Calculated properties

SiHBr adsorbed on Si-terminated C49-TiSi2(021) (axes a < c < b) by rev-vdW-DF2 (remark: this method missed its lab check; some starts fell apart, so it may be short-lived) => E_f [SiH₄(g)/HBr(g)/H₂(g) reference] -1.53 eV
process CH₂NH₂(g) + e⁻ → NH₂CH(g) + H⁺(g) + 2e⁻, parent molecule: aminomethyl radical by PBE0-D3(BJ)//ωB97X-D3(BJ) (remark: not checked against measurements) => thermodynamic threshold energy at 0 K 16.89 eV
Si-terminated MnP-type NiSi(001) with one adsorbed C atom per cell, cut with its top layer 0.59 Å above the next (Ni) layer, 103 Å² surface cell by LAK + Boltzmann transport (remark: the same calculation in r2SCAN missed its lab check on pure metals; the bare face reconstructs in this cell) => 1 - p (0 for a specular surface) 0.629, one surface's contribution to (ρ − ρ0)d in a thick film, averaged over all current directions 11.29 μΩ cm nm, Δρ·d per surface, thick-film limit, I ∥ [010] 14.57 μΩ cm nm, Δρ·d per surface, thick-film limit, I ∥ [100] 8.02 μΩ cm nm, per-defect diffuse scattering cross section 21.6 Å², ρt (defective) − ρt (clean), scaled to an areal defect density of 1 nm⁻² 3.87 μΩ cm nm
pseudomorphic V on W(110), 3 monolayers by r2SCAN+rVV10 => electron work function 3.71 eV, shortest adlayer–W(substrate) interatomic distance, first adlayer 2.62 angstrom, q_Bader per atom (first layer) 0.36 e, layer-resolved Hirshfeld spin moment per atom of the top layer, absolute value 2.10 μ_B, d-band center (εd) of the topmost layer relative to EF 0.68 eV